Simulation summary

ordered Sc0.5In0.5N [P3m1, No. 156], 2/2 superlattice
functional: DFT (PBEsol)
remark: doubtful
c-axis length: 10.59 Å

TaWN2 [P3m1, No. 156]
functional: DFT-LDA
remark: doubtful
c-axis length: 6.130 Å
average nearest-neighbor distance ⟨dNN⟩: 1.957 Å

anatase HfO2
functional: DFT (PBE)
remark: doubtful
c-axis length: 10.58 Å

Sn4TeSSe2 [P4/mmm, No. 123], 2/2 superlattice
functional: DFT (PBE)
c-axis length: 24.38 Å